Calculated properties

## Ni (space group Fm-3m), free-standing 1.1 nm thick (110) film, 9 atomic layers, 300 K, current along [001]
GGA-PBEsol results
remark: not checked against measurements
ballistic Landauer conductance per unit width at μ − E_F = -0.2 eV: 16.4 G₀/nm
ballistic Landauer conductance per unit width at μ − E_F = -0.1 eV: 17.8 G₀/nm
ballistic Landauer conductance per unit width at μ − E_F = +0.1 eV: 20.2 G₀/nm
ballistic Landauer conductance per unit width at μ − E_F = +0.2 eV: 17.9 G₀/nm

## In-Ga-Zn oxide (amorphous, 3:1:1 metal atomic ratio), In atom (with a share of the trapped electrons; neighbours O at 2.12, 2.23, 2.25 and 2.28 Å; H at 2.03 Å; nearest metal Ga at 2.76 Å; 1.98 Å from the defect) at an O vacancy with one H 2.8 Å away (charge -1; as H on metal; the missing O was bonded to 3 In and 1 Ga; the metals nearest to the vacant site are Ga at 1.4 Å, In at 2.0 Å, In at 2.5 Å, In at 3.6 Å and Ga at 3.9 Å)
HSE06 ΔSCF on r²SCAN geometries results
remark: not checked against measurements; a learned potential made the glass; metals trap two of the electrons, and in HSE06 such forms are almost never as stable as charge +1; without the cell's charged background, about 0.2 eV higher per unit of positive charge
E_B(In 3d) − ⟨E_B(In 3d, defect-free film)⟩: -0.24 eV

## B1 PbSe, copper at an interstitial site (Cu_i)
r²SCAN+rVV10 with HSE06 band edges results
remark: a lower state may be missing; this method missed its lab check
upper limit of the stable charge-state range: 1 e
minimum stable charge q_min: 0.00 e

## gas-phase dissociative electron attachment e⁻ + GaBr3(OMe2) → GaBr2(OMe2) + Br⁻
CCSD(T)//ωB97X-D3(BJ) results
remark: not checked against measurements
thermodynamic energy threshold E_thr at 0 K: 0.55 eV